| formula | case | method | remark | result |
|---|---|---|---|---|
| V_N–2H complex near the interface of Si₃N₄ on the polar GaN faces | depth 1.4 Å in the GaN, Ga-polar (0001) face against Si₃N₄, interface 1 | TASK | one site in one model; the passivant doesn't stay bonded at the defect; its depth differs with its charge; the same calculation in HSE06 missed its lab check | transition level above valence band of GaN (+3/+1) 1.41 eV |
| Mg on Ga's site near the interface of pseudomorphic Al0.25Ga0.75N on GaN(0001) | 4.0 Å into the Al0.25Ga0.75N from interface 1, the Ga face, (0001), of GaN against Al0.25Ga0.75N | HISS | one site in one model; the same calculation in HSE06 missed its lab check | transition level above valence band of GaN (0/-1) 0.46 eV |